Calculated properties

r2SCAN+rVV10 gives a Ni2NbTe3(10-1) slab (space group #11) (no spin) a work function of 4.75 eV.